{"compound": "AlN", "space_group": "P63mc", "system": "ordered alloy with Sb on 1 of 8 N sites, wurtzite structure, neutral Al8N7Sb cell of symmetry P3m1, in tension along [0001], other stresses relaxed", "method": "RPBE", "remark": "not checked against measurements; earlier instabilities weren't tested", "ideal tensile strength change (σ_alloy − σ_host)/σ_host [%]": -48.2}
{"compound": "Si (silicon)", "space_group": "Fd-3m", "system": "ordered alloy formed by replacing 1 out of every 32 Si atoms with C, neutral Si31C cell of symmetry I-43m, in tension along [111], other stresses relaxed", "method": "r2SCAN", "remark": "not checked against measurements; earlier instabilities weren't tested", "ideal tensile strength change (σ_alloy − σ_host)/σ_host [%]": -9.7}